Simulation summary

## Hf$_{4}$ZrNbN$_{6}$ (P3m1, #156)
SCAN results
DOS near E$_{F}$ (about ±0.4 eV): 0.308 states/eV per atom

## HfTiN (Cmmm, #65), neutral N-site vacancy (V$_\text{N}$) (next to 2 Hf and 4 Ti), vs. pure elements, 24 atoms/cell
r2SCAN meta-GGA results
defect formation energy: 4.34 eV

## Ga$_{2}$Al$_{3}$As$_{3}$Sb$_{2}$ (P1, #1), neutral Al-on-Sb antisite (Al$_\text{Sb}$) (next to 3 Al and 1 Ga), supercell of 30 atoms
RPBE results
calculated ε(lowest unoccupied) − ε(highest occupied): 0.000 eV

## Ga$_{2}$AlPAs$_{2}$ (Cm, #8)
SevenNet-l3i5 (machine-learned potential) results
polycrystalline shear modulus in the Voigt-Reuss-Hill approximation: 32.96 GPa
E$_{VRH}$: 84.95 GPa
Poisson's ratio (Voigt–Reuss–Hill average): 0.289
Vickers hardness predicted by an empirical model: 4.978 GPa
longitudinal wave velocity of the polycrystalline aggregate: 5.109 km/s
transverse sound velocity v$_{t}$ of the polycrystalline aggregate: 2.785 km/s

## Zr$_{2}$SiGe (P2$_{1}$/m, #11), substitutional Nb on the Zr site (Nb$_\text{Zr}$) (next to 3 Ge and 4 Si), 25% Nb substitution
DFT (PBE) results
DOS near E$_{F}$ (about ±0.4 eV): 0.399 states/eV per atom

## Ga$_{4}$AlP$_{5}$ (I-4m2, #119), substitutional Ge on the P site (Ge$_\text{P}$) (site 2 of 3), 20% Ge substitution
DFT (PBE) results
calculated ε(lowest unoccupied) − ε(highest occupied): 0.000 eV

## GeHf$_{3}$Si$_{2}$N$_{8}$ (Pm, #6)
DFT (PBEsol) results
ρ: 6.669 g/cm^3
average distance from each atom to its closest neighbor: 1.846 Å
a: 8.198 Å
lattice parameter b: 3.187 Å
β (conventional cell): 116.4 degrees
average nearest-neighbor distance around Hf (CN = 4): 2.032 Å

## In$_{3}$Al$_{2}$GaSe$_{3}$Te$_{3}$, 2D sheet
PET-OMat-S (machine-learned potential) results
remark: doubtful: the cell and its end members may not have kept one structure
ΔE$_{mix}$ vs. isostructural 2D InGaSeTe and 2D InAlSeTe: -5.779 meV/atom

## In$_{4}$PAs$_{3}$ (Amm2, #38), neutral As-on-In antisite (As$_\text{In}$) (next to 2 As and 2 P), supercell of 32 atoms
DFT (PBEsol) results
average outward relaxation of the first-neighbor shell around the defect: -0.018 Å
maximum host-atom displacement Δr$_{max}$: 0.038 Å

## HfSe$_{2}$, 2D sheet
DFT (PBEsol) results
conduction band minimum below the vacuum level: 5.00 eV

## PbSb2O6-type SrSb$_{2}$O$_{6}$, (11-20) facet, 10.7 Å thick film
PET-OMat-S (machine-learned potential) results
E$_{surf}$: 1.14 J/m^2

## Ti2CoCuSb2 (R3m), (11-20) surface, 4.2 Å film
DFT (PBEsol) results
average distance from each atom to its closest neighbor: 2.404 Å
geometric slab thickness excluding atomic radii: 2.710 Å
shortest nearest-neighbor distance: 2.176 Å

## GeSi$_{3}$C$_{3}$Sn (P3m1, #156)
DFT-LDA results
atomic volume: 13.6 Å^3/atom

## Zr2N (P42/mnm), neutral O interstitial, 24-atom cell
TPSS results
DOS near E$_{F}$ (about ±0.4 eV): 0.477 states/eV per atom

## HfZrN$_{2}$ (C2/m, #12), substitutional C on the N site (C$_\text{N}$) (next to 2 Hf and 4 Zr), 12.5% C substitution
r2SCAN meta-GGA results
DOS near E$_{F}$ (about ±0.4 eV): 0.281 states/eV per atom

## GaP, (110)-oriented film, about 8 Å thick, with arsenic in place of the outermost phosphorus
vdW-DF-C09 results
conduction band minimum below the vacuum level: 4.03 eV